r2SCAN+rVV10 run on tetragonal BiScO₂Br₂ (P4mm, #99) finished: mass density = 6.28 g/cm3, ΔE vs. competing phases = 102 meV per atom, cohesive energy of the solid = 4.67 eV atom⁻¹
r2SCAN run on Au6In2Ga (P-62m) finished: mass density = 14.85 g/cm3, ΔE vs. competing phases = 80 meV per atom, cohesive energy of the solid = 3.22 eV atom⁻¹, N(E_F) = 0.26 per eV per atom
r2SCAN+U run on wolframite-type MgWO₄ finished: mass density = 6.89 g/cm3, ΔE vs. competing phases = -116 meV per atom; vs lab value: density 6.89 g/cm³
r2SCAN run on tetragonal TiVAl₅Si (P4/mmm, #123) finished: mass density = 3.71 g/cm3, ΔE vs. competing phases = 70 meV per atom, cohesive energy of the solid = 4.32 eV atom⁻¹, N(E_F) = 0.43 per eV per atom
r2SCAN+rVV10 run on trigonal SbP₆Cl₃ (P31m, #157) finished: mass density = 2.76 g/cm3, ΔE vs. competing phases = 96 meV per atom, cohesive energy of the solid = 3.14 eV atom⁻¹
PBE run on monoclinic NaH₂F₃ (P2₁/m, #11) finished: mass density = 1.80 g/cm3, ΔE vs. competing phases = -5 meV per atom, cohesive energy of the solid = 3.56 eV atom⁻¹
r2SCAN+rVV10 run on orthorhombic Li₂ZnSiS₄ (Pmn2₁, #31) finished: mass density = 2.57 g/cm3, cohesive energy of the solid = 3.92 eV atom⁻¹
r2SCAN+rVV10 run on BiSb3Te6 (R3m) finished: mass density = 6.66 g/cm3, ΔE vs. competing phases = -3 meV per atom, cohesive energy of the solid = 2.76 eV atom⁻¹
r2SCAN+rVV10 run on monoclinic Sr₂(ClO₄)₄·5H₂O (C2, #5) finished: mass density = 2.77 g/cm3, ΔE vs. competing phases = 61 meV per atom, cohesive energy of the solid = 3.39 eV atom⁻¹
r2SCAN run on SmZn3As4 (R3m) finished: mass density = 5.83 g/cm3, ΔE vs. competing phases = 82 meV per atom, N(E_F) = 0.26 per eV per atom
r2SCAN+rVV10 run on tetragonal TlLaAg₂Te₄ (P4mm, #99), spin-unpolarized finished: mass density = 7.69 g/cm3, cohesive energy of the solid = 3.54 eV atom⁻¹, N(E_F) = 0.121 per eV per atom
rev-vdW-DF2 run on trigonal LiTi₂Cl₆ (P-31m, #162) finished: mass density = 2.81 g/cm3, ΔE vs. competing phases = 14 meV per atom
r2SCAN+U run on TiVCl6 (R-3) finished: mass density = 2.91 g/cm3, ΔE vs. competing phases = 76 meV per atom
r2SCAN run on monoclinic Mg₃VO₄ (P2₁/m, #11) finished: mass density = 4.13 g/cm3, ΔE vs. competing phases = 11 meV per atom, cohesive energy of the solid = 5.43 eV atom⁻¹
r2SCAN run on tetragonal CrIrO₄ (P-42₁m, #113) finished: mass density = 8.45 g/cm3, cohesive energy of the solid = 5.24 eV atom⁻¹, N(E_F) = 0.41 per eV per atom
r2SCAN+rVV10 run on HgAl2Te4 (I-4) finished: mass density = 5.65 g/cm3, ΔE vs. competing phases = -28 meV per atom, cohesive energy of the solid = 3.06 eV atom⁻¹; vs lab value: density 5.81 g/cm³ (defect chalcopyrite, structure assignment uncertain)